First-principles data

HSE06 (partly with r2SCAN force constants) + T-matrix and Boltzmann transport gives Al$_{\mathrm{In}}$ in indium gallium zinc oxide (ZnInGaO$_{4}$) (R3m) (ordered model, neutral, 1e20 defects/cm³, averaged over directions) (remark: the same calculation in r2SCAN missed its lab check; the real, disordered material conducts heat much less well) a 200 K lattice thermal conductivity of 39.6 W/m·K, a 400 K lattice thermal conductivity of 16.8 W/m·K and a 600 K lattice thermal conductivity of 10.6 W/m·K.